Relaxed structures from a DFT study of Mn substituting for Al at the coincidence interface of NiAl(110) with two sheets of graphene

They can include metastable forms and reference structures, such as a clean host or a free molecule. Learned potentials proposed many of the starting structures, and made any amorphous part.

A slab (Al53C80MnNi54, net moment 4.9 μB), relaxed in r2SCAN+rVV10 with the first 58 atoms held:
188
Lattice="8.5725 0 0 0 12.1234 0 0 0 30.2" pbc="T T F"
C 2.044 1.199 9.864
C 3.47 1.199 9.864
C 6.331 1.199 9.865
C 7.757 1.199 9.866
C 1.327 2.412 9.865
C 4.187 2.412 9.863
C 5.614 2.412 9.862
C 8.474 2.412 9.865
C 2.045 3.624 9.863
C 3.47 3.624 9.86
C 6.331 3.624 9.861
C 7.756 3.624 9.864
C 1.327 4.836 9.861
C 4.188 4.836 9.86
C 5.614 4.836 9.861
C 8.475 4.836 9.862
C 2.044 6.049 9.86
C 3.47 6.049 9.861
C 6.331 6.049 9.863
C 7.757 6.049 9.862
C 1.327 7.261 9.861
C 4.188 7.262 9.86
C 5.614 7.262 9.861
C 8.475 7.261 9.862
C 2.045 8.473 9.863
C 3.47 8.473 9.86
C 6.331 8.473 9.861
C 7.756 8.473 9.864
C 1.327 9.686 9.865
C 4.187 9.686 9.863
C 5.614 9.685 9.862
C 8.474 9.686 9.865
C 2.044 10.899 9.864
C 3.47 10.899 9.864
C 6.331 10.898 9.865
C 7.757 10.898 9.866
C 1.327 12.11 9.864
C 4.188 12.11 9.863
C 5.613 12.11 9.865
C 8.475 12.11 9.866
Al 0.838 2.009 13.417
Al 3.696 2.007 13.418
Al 6.553 2.006 13.42
Al 0.839 6.049 13.422
Al 3.695 6.049 13.416
Al 6.554 6.049 13.416
Al 0.838 10.088 13.417
Al 3.696 10.09 13.418
Al 6.553 10.091 13.42
Ni 2.267 4.027 13.597
Ni 5.124 4.03 13.598
Ni 7.98 4.028 13.596
Ni 2.267 8.07 13.597
Ni 5.124 8.068 13.598
Ni 7.98 8.07 13.596
Ni 2.263 12.11 13.598
Ni 5.123 12.11 13.597
Ni 7.985 12.11 13.596
C 0.541 1.178 6.478
C 3.403 1.178 6.478
C 4.828 1.178 6.478
C 7.689 1.178 6.478
C 1.26 2.391 6.478
C 2.685 2.39 6.477
C 5.546 2.391 6.477
C 6.971 2.39 6.477
C 0.541 3.603 6.477
C 3.403 3.603 6.477
C 4.828 3.603 6.477
C 7.689 3.603 6.477
C 1.26 4.815 6.476
C 2.685 4.815 6.476
C 5.546 4.815 6.477
C 6.971 4.815 6.476
C 0.542 6.027 6.476
C 3.403 6.028 6.476
C 4.828 6.027 6.476
C 7.689 6.028 6.477
C 1.26 7.24 6.477
C 2.685 7.24 6.476
C 5.546 7.24 6.477
C 6.971 7.24 6.476
C 0.541 8.452 6.477
C 3.403 8.452 6.477
C 4.828 8.452 6.477
C 7.689 8.452 6.477
C 1.26 9.665 6.478
C 2.685 9.665 6.477
C 5.546 9.665 6.478
C 6.971 9.665 6.478
C 0.542 10.877 6.478
C 3.403 10.877 6.478
C 4.828 10.877 6.478
C 7.689 10.877 6.478
C 1.26 12.089 6.478
C 2.685 12.089 6.478
C 5.546 12.089 6.478
C 6.971 12.089 6.478
Ni 2.267 2.008 15.535
Ni 5.123 2.008 15.535
Ni 7.982 2.007 15.534
Al 0.837 4.028 15.51
Al 3.695 4.028 15.511
Al 6.553 4.027 15.511
Ni 2.267 6.049 15.53
Ni 5.124 6.049 15.529
Ni 7.981 6.049 15.532
Al 0.837 8.07 15.51
Al 3.695 8.07 15.511
Al 6.553 8.071 15.511
Ni 2.267 10.09 15.535
Ni 5.123 10.09 15.535
Ni 7.982 10.091 15.534
Al 0.838 12.111 15.515
Al 3.695 12.111 15.513
Al 6.553 12.111 15.513
Al 0.84 2.007 17.547
Al 3.695 2.008 17.547
Al 6.55 2.007 17.546
Ni 2.267 4.031 17.524
Ni 5.123 4.03 17.524
Ni 7.981 4.026 17.522
Al 0.836 6.049 17.54
Al 3.695 6.049 17.541
Al 6.554 6.049 17.54
Ni 2.267 8.068 17.524
Ni 5.123 8.068 17.524
Ni 7.982 8.073 17.522
Al 0.84 10.092 17.547
Al 3.695 10.09 17.547
Al 6.55 10.092 17.546
Ni 2.269 12.111 17.532
Ni 5.121 12.111 17.531
Ni 7.981 12.111 17.53
Al 0.837 4.028 19.549
Al 6.553 4.028 19.549
Al 0.837 8.071 19.549
Al 6.553 8.071 19.549
Ni 2.274 2.007 19.582
Ni 5.116 2.007 19.582
Ni 7.981 2.007 19.567
Al 3.695 4.029 19.555
Ni 2.263 6.049 19.565
Ni 5.127 6.05 19.565
Ni 7.981 6.05 19.57
Al 3.695 8.07 19.555
Ni 2.274 10.092 19.582
Ni 5.116 10.092 19.582
Ni 7.981 10.092 19.567
Al 0.84 12.111 19.562
Al 3.695 12.111 19.569
Al 6.55 12.111 19.562
Al 0.831 2.011 21.573
Al 3.695 2.007 21.619
Al 6.559 2.011 21.573
Ni 2.261 4.034 21.558
Ni 5.129 4.034 21.558
Ni 7.982 4.033 21.565
Al 3.695 6.05 21.574
Al 6.551 6.05 21.578
Al 0.839 6.05 21.579
Ni 2.261 8.066 21.558
Ni 5.129 8.066 21.558
Ni 7.981 8.067 21.565
Al 0.831 10.089 21.573
Al 3.695 10.093 21.619
Al 6.559 10.089 21.573
Ni 2.266 12.112 21.59
Ni 5.124 12.111 21.59
Ni 7.981 12.112 21.58
Ni 2.207 2.044 23.491
Ni 5.184 2.043 23.492
Ni 7.981 2.017 23.493
Ni 5.115 6.05 23.488
Ni 2.276 6.05 23.488
Ni 7.981 6.05 23.486
Ni 2.207 10.057 23.492
Ni 5.183 10.056 23.491
Ni 7.982 10.083 23.493
Al 0.832 4.048 23.693
Al 3.695 4.023 23.682
Al 6.558 4.048 23.693
Al 0.832 8.052 23.693
Al 3.695 8.077 23.682
Al 6.558 8.052 23.693
Al 0.842 12.112 23.704
Al 6.548 12.111 23.704
Mn 3.695 12.112 23.771
